Simulation summary

r2SCAN run on trigonal Ba₃CaTa₂O₉ (barium calcium tantalum oxide) (P3̄m1), +3% shear strain between [1-100] and [11-20] (remark: without LO-TO splitting) finished: highest optical phonon frequency at Γ = 829 cm-1
r2SCAN run on rhombohedral Lu₂OSeF₂ (R3̄m), -2% biaxial strain in the (11-20) plane (remark: without LO-TO splitting) finished: highest optical phonon frequency at Γ = 563 cm-1
r2SCAN run on Cd3ZnSe4 (R3m), on the lattice of Cd3ZnS4 (remark: without LO-TO splitting) finished: highest optical phonon frequency at Γ = 263 cm-1
PBEsol run on tetragonal ZnP₂, +3% shear strain between [001] and [100] (remark: without LO-TO splitting) finished: highest optical phonon frequency at Γ = 475 cm-1
PBEsol run on ScAlN2 (P4/nmm) (remark: without LO-TO splitting) finished: highest optical phonon frequency at Γ = 774 cm-1
r2SCAN run on monoclinic BiCaS₂Br (C2/m) (remark: without LO-TO splitting) finished: highest optical phonon frequency at Γ = 301 cm-1
PBEsol run on In2GaPSb2 (P-4m2) (remark: without LO-TO splitting) finished: highest optical phonon frequency at Γ = 294 cm-1
MACE-MPA-0 (machine-learned potential) run on monoclinic Ga₃InAsSb₃ (Cm) (remark: without LO-TO splitting) finished: highest optical phonon frequency at Γ = 138 cm-1
r2SCAN run on hexagonal MoO₃ (molybdenum oxide) (P6₃), +1.2% biaxial strain in the (10-10) plane (remark: without LO-TO splitting) finished: highest optical phonon frequency at Γ = 983 cm-1 [observed: unstrained MoO3 (α, orthorhombic, Pnma): highest zone-centre phonon = 995 cm⁻¹ (powder, Raman-active modes only, Raman scattering)]
PBEsol run on CaIn3 (Pm-3m) (remark: without LO-TO splitting) finished: highest optical phonon frequency at Γ = 184 cm-1
SevenNet-0 (machine-learned potential) run on Sb2TlO4F (C2/m) (remark: without LO-TO splitting) finished: highest optical phonon frequency at Γ = 523 cm-1
r2SCAN run on rhombohedral Sb₃Ga₂N₄As (R3m) (remark: without LO-TO splitting) finished: highest optical phonon frequency at Γ = 702 cm-1
PET-OMAD-S (machine-learned potential) run on cubic intermetallic Pt₃Rh (Pm3̄m), at 6 GPa (remark: without LO-TO splitting) finished: highest optical phonon frequency at Γ = 224 cm-1
r2SCAN run on CsInTe2 (I-4m2) (remark: without LO-TO splitting) finished: highest optical phonon frequency at Γ = 181 cm-1
MACE-MPA-0 (machine-learned potential) run on pyrochlore V₂Lu₂O₇, at 9 GPa (remark: without LO-TO splitting) finished: highest optical phonon frequency at Γ = 693 cm-1
r2SCAN run on tetragonal intermetallic YAg₂Ga₂ (I4/mmm) (remark: without LO-TO splitting) finished: highest optical phonon frequency at Γ = 251 cm-1